Simulation summary

SiH₂I adsorbed on Si-terminated TaSi₂(101̄2) precovered with 7.9 Br per nm² (simulation cell of 1.53 nm² in the surface plane) was studied in rev-vdW-DF2 (remark: the surface itself rearranges; the layer rearranges into a higher form than its reference, and a lower one may exist; an adsorbed state may be short-lived; the layer has a lower arrangement that the search missed; may include a further rebuilding of the surface), where its d_min(Si_ads-Si_surf) equals 2.40 Å, its longest intra-adsorbate Si-H bond length equals 1.49 Å and its Si-I bond length of the adsorbed species equals 2.49 Å.